DFT results

Calculations on the (11-20) surface plane of LaAgSeTe in R-3m (11.8 Å film) with HSE yield a computed Eg^dir of 2.288 eV. Calculations on a neutral missing H atom (VH) in InHS in P-1 (24-atom cell) with TASK (remark: doubtful: differences from other cells or methods may come from unequal k-meshes, smearings or other settings) yield a largest local magnetic moment (spin contribution) of 0.398 μB. With GGA-PBEsol, we obtain for substitutional Co on the Pt site (CoPt) (site 1 of 3) in Sr₂Pt₄Ga₃As in C222 (1 in 12) (remark: doubtful: the cells may differ in a second way, such as a distortion that only some of them made, so their differences needn't come from the stated change) a density of states within about 0.4 eV of the Fermi energy of 0.442 states/eV per atom. With HSE, we obtain for the (110) surface plane of Mg₄Rh₅Zn in P4/mmm (6.5 Å film) (remark: doubtful: it includes the strain energy of another functional's geometry) a surface energy γ of 1.74 J/m2. Calculations on the (010) surface of Mg2Cd2ZnS5 in Cm (6.0 Å film) with r²SCAN yield an electron affinity χ of 3.38 eV. With r²SCAN, we obtain for a neutral Co antisite on the Rh site (CoRh) (next to 6 La and 1 Pt) in La₆Rh₂CoPt in R3 (30-atom cell) a density of states within about 0.4 eV of the Fermi energy of 0.726 states/eV per atom. With HSE, we obtain for a neutral missing Ba atom (VBa) (14-fold site) in Ba₆Ag₅Ga in C2/m (24-atom cell) (remark: doubtful: the cell, or its vacuum, may be too small for this result) a density of states within about 0.4 eV of the Fermi energy of 0.628 states/eV per atom. Calculations on BaSrS12 in C2 with HSE yield a computed band-gap energy of 2.91 eV.